Computed values

Calculations on a sheet of TiSn2S6 in C2/m (1 layer) with PBE+D3(BJ) yield an average electron effective mass of 0.77 m_0.

With r2SCAN, we obtain for Mg₂SiGeP₄ in I4̄ a mean atomic volume of 21.4 A^3/atom.